First-principles data

Formula & Case & Method & Remark & Result \\
\hline
gaseous GeF4(NCMe)⁻ & doublet, in loosely held pieces, anion of: (acetonitrile)tetrafluorogermanium & ωB97X-D3(BJ) & - & shortest Ge-F distance 1.774 Å; Ge-N distance 6.308 Å \\
aqueous [Cu(C2H2N3)(H2O)] complex & linear, singlet, ligand bound by 1 ring N; ligand, in any protonation state: 1,2,3-triazole & B3LYP-D4/C-PCM with no outer waters & - & bond length from Cu to the ligand's ring N 1.868 Å; bond length from Cu to water 1.921 Å \\
reaction Rh(cod)(Cp)* → Rh(cyclo[CCHCHCHCH])(cod)* + H* on Rh(111) precovered with 5.1 H per nm² & 1.57 nm² cell, cod: 1,5-cyclooctadiene & RPBE//rev-vdW-DF2 & the barrier may be too high, as the path starts above the reactants' lowest state; any barrier to entering the layer is left out & energy of the transition state relative to the gas-phase reactant 0.90 eV \\
I-covered Al(111) at a coverage of 4.8 I atoms/nm², starting from the clean surface & removal of one surface atom as AlI(g), A = 0.83 nm² per surface cell & r2SCAN+rVV10 & not checked against measurements; an upper bound & removal energy (at the easiest site found, with any ligands taken from the surface) 2.66 eV \\